Computed values

| formula | case | theory | remark | result |
|---|---|---|---|---|
| transition state of the gas-phase ligand exchange Cu(acac)2 + SiH2Cl2 → Cu(acac)Cl + SiH2ClOC(CH3)(CHC(CH3)(O)) | doublet path; acac: acetylacetonate | ωB97X-D3(BJ) | - | bond-breaking Cu···O distance 1.91 Å; bond order (Mayer) of the Cu–O bond undergoing cleavage 0.81; bond-breaking Si···Cl distance 2.42 Å; bond order (Mayer) of the Si–Cl bond undergoing cleavage 0.62; incipient Cu–Cl bond distance 2.33 Å; Mayer bond order of the incipient Cu···Cl bond 0.58 |
| gaseous Cu(OEt) | name: ethoxocopper | ωB97X-D3(BJ) | - | Cu–O distance 1.799 Å |
| reactant complex of the gas-phase protolysis Cu(acac)2 + N2H4 → Cu(NH2NH)(acac) + Hacac | doublet; Hacac: acetylacetone (enol), acac: acetylacetonate | ωB97X-D3(BJ) | - | copper–oxygen distance for the bond that the reaction cleaves 1.94 Å; Mayer bond order of the reaction's scissile Cu–O bond 1.11; hydrogen–nitrogen distance for the bond that the reaction cleaves 1.02 Å; Mayer bond order of the reaction's scissile H–N bond 0.98; Cu–N separation for the bond created by the reaction 2.36 Å; Mayer bond index of the Cu-N bond that the reaction creates 0.17 |
| gaseous Cu(OH)(Me-amd) | name: (N,N'-dimethylacetamidinato)(hydroxo)copper | ωB97X-D3(BJ) | - | Cu–O distance 1.781 Å; distance between the central Cu atom and a coordinating N atom 1.970 Å; N–Cu–N interatomic angle 67 degrees; min ∠N-Cu-O 145 degrees; largest N–Cu–O bond angle 148 degrees |
| gaseous Cu(hfac) | name: (hexafluoroacetylacetonato)copper | ωB97X-D3(BJ) | - | distance between the central Cu atom and a coordinating O atom 1.938 Å; O–Cu–O interatomic angle 106 degrees |
| the product complex of the gas-phase protolysis Cu(acac)2 + HCl → Cu(acac)Cl + Hacac | doublet; Hacac: acetylacetone (enol), acac: acetylacetonate | ωB97X-D3(BJ) | - | copper–oxygen distance for the bond that the reaction cleaves 2.04 Å; Mayer bond order of the reaction's scissile Cu–O bond 0.35; hydrogen–chlorine distance for the bond that the reaction cleaves 4.12 Å; Mayer bond order of the reaction's scissile H–Cl bond 0.00; Cu–Cl separation for the bond created by the reaction 2.19 Å; Mayer bond index of the Cu-Cl bond that the reaction creates 0.89 |
| product complex of the gas-phase ligand exchange Cu(dmap)2 + Si2H6 → CuH(dmap) + CH3N(CH3)CH2CH(CH3)OSiH2SiH3 | doublet; dmap: 1-dimethylamino-2-propoxide | ωB97X-D3(BJ) | - | copper–oxygen distance for the bond that the reaction cleaves 2.02 Å; Mayer bond order of the reaction's scissile Cu–O bond 0.32; silicon–hydrogen distance for the bond that the reaction cleaves 4.30 Å; Mayer bond order of the reaction's scissile Si–H bond 0.00; Cu–H separation for the bond created by the reaction 1.53 Å; Mayer bond index of the Cu-H bond that the reaction creates 0.96 |
| gaseous Cu(acac)(C2H4)⁺ | doublet, cation of: (acetylacetonato)(ethylene)copper | ωB97X-D3(BJ) | - | distance between the central Cu atom and a coordinating O atom 2.025 Å; distance between the central Cu atom and a coordinating C atom 2.054 Å; C2H4-Cu-O angle 135 degrees; O–Cu–O interatomic angle 90 degrees |
| gaseous Cu(acac)(CNMe) | name: (acetylacetonato)(methyl isocyanide)copper | ωB97X-D3(BJ) | - | distance between the central Cu atom and a coordinating O atom 1.976 Å; distance between the central Cu atom and a coordinating C atom 1.847 Å; min ∠C-Cu-O 132 degrees; largest C–Cu–O bond angle 133 degrees; O–Cu–O interatomic angle 95 degrees |
| reactant complex of the gas-phase ligand exchange Cu(acac)2 + SiH3N(CH3)2 → Cu(N(CH3)2)(acac) + SiH3OC(CH3)(CHC(CH3)(O)) | doublet; acac: acetylacetonate | ωB97X-D3(BJ) | - | copper–oxygen distance for the bond that the reaction cleaves 1.95 Å; Mayer bond order of the reaction's scissile Cu–O bond 1.11; silicon–nitrogen distance for the bond that the reaction cleaves 1.75 Å; Mayer bond order of the reaction's scissile Si–N bond 0.98; Cu–N separation for the bond created by the reaction 2.40 Å; Mayer bond index of the Cu-N bond that the reaction creates 0.14 |
| the transition state of the gas-phase protolysis Cu(acac)2 + N2H4 → Cu(NH2NH)(acac) + Hacac | doublet path; Hacac: acetylacetone (enol), acac: acetylacetonate | ωB97X-D3(BJ) | - | bond-breaking Cu···O distance 2.32 Å; bond order (Mayer) of the Cu–O bond undergoing cleavage 0.13; bond-breaking H···N distance 1.38 Å; bond order (Mayer) of the H–N bond undergoing cleavage 0.35; incipient Cu–N bond distance 1.94 Å; Mayer bond order of the incipient Cu···N bond 1.06 |
| gaseous Cu(acac)(PF3)⁺ | doublet, cation of: (acetylacetonato)(trifluorophosphine)copper | ωB97X-D3(BJ) | - | distance between the central Cu atom and a coordinating O atom 2.037 Å; Cu–P distance 2.159 Å; O–Cu–O interatomic angle 89 degrees; oxygen–copper–phosphorus angle 136 degrees |
| gas-phase ligand exchange Cu(acac)2 + SiH2Cl2 → Cu(acac)Cl + SiH2ClOC(CH3)(CHC(CH3)(O)) | acac: acetylacetonate | ωB97X-D3(BJ) | - | bond length r(Cu–O) (reactant 1, reacting bond) 1.92 Å; MBO of the reacting Cu–O bond in reactant 1 1.16; Cu Hirshfeld charge (first reactant) 0.65 e; length of the reacting Si–Cl bond in the second reactant 2.04 Å; second-reactant Mayer bond order for the Si–Cl bond that undergoes reaction 1.18; charge on the silicon centre in the second reactant by Hirshfeld partitioning 0.35 e |
| an intermediate of the gas-phase ligand exchange Cu(acac)2 + AlH3 → CuH(acac) + AlH2(acac) | doublet, with both the old and the new bonds; acac: acetylacetonate | ωB97X-D3(BJ) | - | copper–oxygen distance for the bond that the reaction cleaves 1.98 Å; Mayer bond order of the reaction's scissile Cu–O bond 0.54; aluminum–hydrogen distance for the bond that the reaction cleaves 1.71 Å; Mayer bond order of the reaction's scissile Al–H bond 0.46; Cu–H separation for the bond created by the reaction 1.66 Å; Mayer bond index of the Cu-H bond that the reaction creates 0.51 |
| intermediate of the gas-phase ligand exchange Cu(P(CH3)3)(acac) + AlH3 → CuH(P(CH3)3) + AlH2(acac) | singlet, with both the old and the new bonds; acac: acetylacetonate | ωB97X-D3(BJ) | - | copper–oxygen distance for the bond that the reaction cleaves 2.01 Å; Mayer bond order of the reaction's scissile Cu–O bond 0.45; aluminum–hydrogen distance for the bond that the reaction cleaves 1.69 Å; Mayer bond order of the reaction's scissile Al–H bond 0.65; Cu–H separation for the bond created by the reaction 1.72 Å; Mayer bond index of the Cu-H bond that the reaction creates 0.35 |
| gaseous CuO2 | name: copper dioxide | ωB97X-D3(BJ) | a ground state's spin is unsure | distance between the central Cu atom and a coordinating O atom 1.738 Å; O–Cu–O interatomic angle 180 degrees |
| gaseous Cu(OH)2⁻ | singlet, anion of: dihydroxocopper | ωB97X-D3(BJ) | - | distance between the central Cu atom and a coordinating O atom 1.844 Å; O–Cu–O interatomic angle 177 degrees |
| the gas-phase protolysis Cu(acac)2 + CH3OH → Cu(CH3O)(acac) + Hacac | Hacac: acetylacetone (enol), acac: acetylacetonate | ωB97X-D3(BJ) | - | length of the newly formed Cu–O bond in the first product 1.77 Å; Mayer bond order of the new Cu-O bond in the first product 0.97; Hirshfeld charge of Cu in the first product 0.64 e; length of the newly formed H–O bond in the second product 1.01 Å; Mayer bond index for the H-O bond formed in the second product 0.86 |
| reactant complex of the gas-phase ligand exchange Cu(dmap)2 + BH3 → CuH(dmap) + BH2OCH(CH2N(CH3)2)(CH3) | doublet; dmap: 1-dimethylamino-2-propoxide | ωB97X-D3(BJ) | - | copper–oxygen distance for the bond that the reaction cleaves 1.98 Å; Mayer bond order of the reaction's scissile Cu–O bond 0.90; boron–hydrogen distance for the bond that the reaction cleaves 1.25 Å; Mayer bond order of the reaction's scissile B–H bond 0.92; Cu–H separation for the bond created by the reaction 2.28 Å; Mayer bond index of the Cu-H bond that the reaction creates 0.09 |